Na$_{2}$BaSi$_{2}$O$_{6}$ (P2$_{1}$) / HSE06 / theoretical smallest direct gap 6.07 eV / bandgap calculated with spin–orbit coupling (SOC) 6.07 eV
NaTl$_{3}$W$_{2}$O$_{8}$ (P$\bar{3}$m1) / r2SCAN / theoretical smallest direct gap 4.19 eV / bandgap calculated with spin–orbit coupling (SOC) 3.64 eV
Pa(SO$_{4}$)$_{2}$I (P$\bar{3}$m1) / HSE06 / theoretical smallest direct gap 1.78 eV / bandgap calculated with spin–orbit coupling (SOC) 1.34 eV / theoretical lowest direct bandgap including spin-orbit interaction 1.34 eV
Tl$_{2}$CeNdS$_{4}$ (P2/m) / HSE06 (remark: 4f levels left out) / theoretical smallest direct gap 2.46 eV
SrBe$_{3}$O$_{4}$ (P$\bar{6}$2c) / HSE06 / theoretical smallest direct gap 5.73 eV / bandgap calculated with spin–orbit coupling (SOC) 5.72 eV
C$_{13}$H$_{15}$NO$_{3}$ (Cc) / r2SCAN+rVV10 / theoretical smallest direct gap 3.93 eV
EuCo$_{2}$(AsO$_{4}$)$_{2}$ (R$\bar{3}$) / HSE06 / theoretical smallest direct gap 2.16 eV
Na$_{3}$NdTb$_{2}$S$_{6}$ (C2/m) / HSE06 (remark: 4f levels left out) / theoretical smallest direct gap 3.48 eV
Rb$_{3}$EuF$_{7}$ (Cm) / HSE06 / theoretical smallest direct gap 1.07 eV
Cu2MgF6 (Pnnm) / HSE06 / theoretical smallest direct gap 4.85 eV
Sr5(BO3)3F (Pnma) / HSE06 / theoretical smallest direct gap 5.97 eV / bandgap calculated with spin–orbit coupling (SOC) 5.97 eV
SnGeTe2 (R3m) / GW (G₀W₀@HSE06) / theoretical smallest direct gap 1.35 eV / QP weight at the VBM 0.78 / QP renormalization factor Z$_{CBM}$ 0.79
K2MnH5 (P4/mmm) / r2SCAN / theoretical smallest direct gap 0.92 eV
Rb$_{3}$GaO$_{3}$ (C2/m) / HSE06 / theoretical smallest direct gap 4.09 eV / bandgap calculated with spin–orbit coupling (SOC) 4.09 eV
cubic ytterbium(III) oxide / HSE06 / theoretical smallest direct gap 4.64 eV; vs measured: band gap 4.9 eV
K$_{5}$H$_{3}$Cl$_{2}$ (C2/m) / HSE06 / theoretical smallest direct gap 4.85 eV / bandgap calculated with spin–orbit coupling (SOC) 4.55 eV